Compound, Space group, System, Functional, Remark, Long-time d-shell moment in the paramagnet (maximum over sites) [μ_B], Largest instantaneous d-shell moment m_inst [μ_B]
ordered Mn2Ga0.5Al0.5, No. 65, "(100) surface plane, t_film = 5.8 Å", PBEsol+DMFT, doubtful: the result may owe much to the strain of another method's geometry, 3.311, 3.512